Q: What does LAK on r2SCAN geometries give for an O atom (bonded to 2 In and 1 Ga at 1.82 to 2.15 Å) in amorphous InGaZnO4 of low density (5.24 g/cm³) (defect-free, quenched sample 4) (remark: such values missed their lab check; a learned potential made the glass)?
A: The oxygen-17 quadrupolar coupling C_Q is 4.58 MHz.